Computed values

Within DD-r2SCAN, a pair made of a fluorine-on-oxygen substitution and a titanium-on-hafnium substitution in o-hafnia in Pca21, #29 (minimum-energy configuration at every charge state) (remark: its two charges lie on unlike sites or axes; not checked against measurements) is found to have a trap level Et − Ev (+1/0) of 3.67 eV, a pressure coefficient of the energy separation from the VBM up to the (+1/0) level of 17 meV/GPa and a pressure dependence of the (+1/0) level depth below EC, d(EC − ET)/dP of -6 meV/GPa.